Simulation summary

[HSE06 hybrid DFT] Ge₉Si₇ [P3m1, no. 156], indium substituting for germanium (site 6 of 9), 1 in 27 (remark: doubtful: it includes the strain energy of another functional's geometry): substitution energy = 1.1 eV
[r2SCAN meta-GGA] Ga₃Nb₃Ti₇Sb₃ [P-62m, no. 189], aluminum substituting for antimony, 1 in 6: substitution energy = 0.4 eV
[DFT (PBEsol)] Ta₄N₅ [I4/m, no. 87], arsenic substituting for nitrogen (4-fold site), 1 in 20: substitution energy = 4.9 eV
[r2SCAN+D3(BJ)] Cd₄SSe₃ [Pmn2₁, no. 31], arsenic substituting for selenium (site 1 of 2), 1 in 12 (remark: doubtful: it includes the strain energy of another functional's geometry): substitution energy = 2.4 eV